First-principles data

formula	system	theory	remark	result
an antiparallel bilayer of CdI2-type ZnCl2 on H-MoTe2 midway between AbA BaC and AbA CbA stacking	sites lettered from the bottom, anions in capitals, strained to a common lattice	optB86b-vdW	not checked against measurements; sensitive to the choice of valence shells	energy relative to AbA BaC stacking 13.57 meV per unit cell; interlayer spacing between the facing atomic planes 3.475 Å
antiparallel bilayer of SnS2 on H-MoTe2 midway between AbA BaC and AbA CbA stacking	stacking sequence read from the bottom up, capital letters denote anions, lattice-matched by strain	rev-vdW-DF2 in Quantum ESPRESSO on VASP's geometries	not checked against measurements; rough, as the gap is nearly or fully closed; sensitive to the choice of valence shells	energy relative to AbA BaC stacking 23.05 meV per unit cell
bilayer of PtSSe (S-Pt-Se from the bottom) on H-MoTe2 midway between AbA BaC and AbA CbA stacking	stacking sequence read from the bottom up, capital letters denote anions, lattice-matched by strain	DFT-LDA	not checked against measurements	energy relative to AbA BaC stacking 28.69 meV per unit cell; interlayer spacing between the facing atomic planes 3.093 Å; electrostatic potential step (vacuum above minus below) 281.0 mV
antiparallel bilayer of MgCl2 on H-MoTe2 with its upper layer shifted 7/12 of the cell's long diagonal from AbA AcB stacking	sites lettered from the bottom, anions in capitals, strained to a common lattice, AbA BaC is at 1/3	r2SCAN+rVV10	not checked against measurements	energy relative to AbA BaC stacking 11.03 meV per unit cell; interlayer spacing between the facing atomic planes 3.551 Å; electrostatic potential step (vacuum above minus below) 157.7 mV
an antiparallel bilayer of PtS2 on H-MoTe2 with its upper layer shifted 5/6 of the cell's long diagonal from AbA AcB stacking	sites lettered from the bottom, anions in capitals, strained to a common lattice, AbA BaC is at 1/3	r2SCAN+rVV10	not checked against measurements	energy relative to AbA BaC stacking 61.17 meV per unit cell; interlayer spacing between the facing atomic planes 3.671 Å; electrostatic potential step (vacuum above minus below) -178.2 mV
antiparallel bilayer of ZrS2 on H-MoTe2 midway between AbA BaC and AbA CbA stacking	stacking sequence read from the bottom up, capital letters denote anions, lattice-matched by strain	rev-vdW-DF2	not checked against measurements; rough, as the gap is nearly or fully closed; sensitive to the choice of valence shells	energy relative to AbA BaC stacking 6.20 meV per unit cell; interlayer spacing between the facing atomic planes 3.254 Å